First-principles data

| crystal | case | functional | remark | result |
|---|---|---|---|---|
| a-SiO<sub>2</sub> (4.1 OH/nm²) | reaction O-H* + SiH3(NiPr2) → O-SiH2(NiPr2)* + H2 (SiH3(NiPr2) = (diisopropylamino)silane), surface cell area 1.45 nm² | ωB97M-V//r²SCAN+rVV10 | not checked against measurements; one patch of a glass that a learned potential made; the gaseous product is hardly bound there; the slab has a lower form | reaction energy to the adsorbed products, relative to the separated reactants -1.45 eV |
| reaction RuCp(CO)2* → RuCp(CO)* + CO* on Ru(10-15) | - | rev-vdW-DF2 | this method puts whole depositions too far uphill | surface reaction energy ΔE, each adsorbate in its own cell -0.68 eV |
| reaction SiF* → F* + Si* on Si-terminated C49-TiSi2(021) (axes a < c < b) | - | rev-vdW-DF2 | not checked against measurements | surface reaction energy ΔE, each adsorbate in its own cell 0.23 eV |
| Si(100)-(2×1) passivated with one H per dimer atom (two per dimer) | etch step (*Ge)2(*GeH)SiH + H2O2(g) → (*Ge)2SiH(OH) + *GeH(OH) (H2O2 breaking the Si-Ge dimer bond; Ge in place of three of the site's Si neighbours), 1.18 nm² supercell | rev-vdW-DF2//r²SCAN+rVV10 | not checked against measurements | reaction energy referenced to the separated reactants -4.37 eV |